Simulation summary

| Compound | System | Functional | Remark | Solution energy (taking up wurtzite BeO and giving off monoclinic HfO2) [eV per Be] | Change in vacuum-level discontinuity on dopant incorporation (surface near the dopants minus remote surface) [eV] |
|---|---|---|---|---|---|
| free-standing (101) slab of tetragonal (P42/nmc) HfO2 with 6 cation layers | indexed on a 3.6 × 3.6 × 5.2 Å cell, bare, doped with 1 Be for Hf and 1 O vacancy per 45 Å² cell, dopants in the outermost cation layer | r2SCAN on r2SCAN+rVV10 geometries | not checked against measurements; the doped film is only metastable | 0.859 | 0.08 |